At the DFT-HSE06 level, InGa2BPN3 (space group Cm) shows a minimum optical phonon frequency ω_min at the Γ point (imaginary modes negative) of -491.0 cm⁻¹.
According to HSEsol, NiSn (space group P63/mmc) (-0.75% uniaxial strain along [0001]) has a minimum optical phonon frequency ω_min at the Γ point (imaginary modes negative) of 142.3 cm⁻¹.
According to DFT-r2SCAN, pyrite-type GeN2 (space group Pa-3) has a minimum optical phonon frequency ω_min at the Γ point (imaginary modes negative) of 226.9 cm⁻¹, a mean clamped-ion dielectric constant of 6.699, a mean long-wavelength refractive index of 2.588 and a Δn (ne − no) of 0.000.
According to DFT-PBEsol, orthorhombic Mg2Zn3Se4Te (space group Imm2) (under 8 GPa pressure) has a minimum optical phonon frequency ω_min at the Γ point (imaginary modes negative) of 12.68 cm⁻¹, a mean clamped-ion dielectric constant of 6.456 and a mean long-wavelength refractive index of 2.541.
According to DFT-PBEsol, Cd2GaAl2 (space group P2/m) has a minimum optical phonon frequency ω_min at the Γ point (imaginary modes negative) of -28.85 cm⁻¹.
At the DFT-HSE06 level, trigonal Si5Sn (space group P3m1) shows a minimum optical phonon frequency ω_min at the Γ point (imaginary modes negative) of 72.72 cm⁻¹.
According to HISS, orthorhombic Li3VSe2Te2 (space group Cmm2) (lattice fixed to that of Li3NbSe2Te2) has a minimum optical phonon frequency ω_min at the Γ point (imaginary modes negative) of 39.05 cm⁻¹.
At the DFT-PBEsol level, cubic Sc6SiGeC2 (space group Fm-3m) (under biaxial strain of +1.6% in the (001) plane, other dimensions fixed) shows a minimum optical phonon frequency ω_min at the Γ point (imaginary modes negative) of 81.46 cm⁻¹.
At the DFT-r2SCAN level, monoclinic Zn2Cd3SeS4 (space group Cm) shows a minimum optical phonon frequency ω_min at the Γ point (imaginary modes negative) of 45.96 cm⁻¹, a mean clamped-ion dielectric constant of 5.694 and a mean long-wavelength refractive index of 2.386.
At the DFT-PBEsol level, orthorhombic Fe2Pd4CuPt (space group Cmmm) (under 12 GPa pressure) shows a minimum optical phonon frequency ω_min at the Γ point (imaginary modes negative) of 64.29 cm⁻¹.
At the DFT-r2SCAN level, hexagonal Ba2CuAu (space group P63/mmc) shows a minimum optical phonon frequency ω_min at the Γ point (imaginary modes negative) of 10.58 cm⁻¹.
At the CHGNet 0.3.0 (machine-learned potential) level, Ca2Co3Au (space group R-3m) shows a minimum optical phonon frequency ω_min at the Γ point (imaginary modes negative) of -34.29 cm⁻¹.